Calculated properties

* Ca2GeS4 in Ama2, No. 40: r²SCAN ΔE(VB1–VB2) 0.06 eV
* C5H16CdCl2O9P2 in P-1, No. 2: r²SCAN+rVV10 ΔE(VB1–VB2) 0.02 eV
* Sr3P2F in C2/c, No. 15: r²SCAN+rVV10 ΔE(VB1–VB2) 0.00 eV
* C8H8Br2CdN2S2 in P-1, No. 2: r²SCAN+rVV10 ΔE(VB1–VB2) 0.16 eV
* RaSrS2 in R-3m, No. 166: r²SCAN+rVV10 ΔE(VB1–VB2) 0.00 eV
* Na3Tm3ZrS8 in R-3m, No. 166: r²SCAN ΔE(VB1–VB2) 0.00 eV
* SmTb(PO4)2 in I-4m2, No. 119: r²SCAN ΔE(VB1–VB2) 0.03 eV
* Li2SnN2 in P-3m1, No. 164: r²SCAN ΔE(VB1–VB2) 0.00 eV
* ordered NaBr0.2Cl0.8 in R-3m, No. 166: r²SCAN ΔE(VB1–VB2) 0.00 eV
* K2TlInBr4 in P2/m, No. 10: r²SCAN+rVV10 ΔE(VB1–VB2) 0.62 eV
* C13H18N2O in P2_1, No. 4: r²SCAN+rVV10 ΔE(VB1–VB2) 0.00 eV
* NaMg2IO6 in Pnnm, No. 58: r²SCAN ΔE(VB1–VB2) 0.03 eV
* Ca4SbPO in I4mm, No. 107: r²SCAN ΔE(VB1–VB2) 0.00 eV
* Rb3TlBe2F8 in P-3m1, No. 164: r²SCAN ΔE(VB1–VB2) 0.93 eV
* K3PmSm2O6 in C2/m, No. 12: r²SCAN ΔE(VB1–VB2) 0.00 eV
* ordered HgI0.5Br0.5 in I4mm, No. 107: r²SCAN+rVV10 ΔE(VB1–VB2) 0.51 eV
* vacancy-ordered double perovskite Cs2SnBr6: r²SCAN+rVV10 ΔE(VB1–VB2) 0.00 eV
* RbTaTeO6 in Imma, No. 74: r²SCAN ΔE(VB1–VB2) 0.00 eV
* Sr2YPaAs4 in P2/m, No. 10: r²SCAN+rVV10 ΔE(VB1–VB2) 0.03 eV
* Ba5Sb2O9(O2) in C2/c: r²SCAN ΔE(VB1–VB2) 0.00 eV
* Y3AuO6 in P-1, No. 2: r²SCAN ΔE(VB1–VB2) 0.24 eV
* K2Pb(BO3)2 in R-3m, No. 166: r²SCAN ΔE(VB1–VB2) 0.16 eV
* CsCuO in Cmcm, No. 63: r²SCAN+rVV10 ΔE(VB1–VB2) 0.25 eV
* NaTmS2 in R-3m, No. 166: r²SCAN ΔE(VB1–VB2) 0.00 eV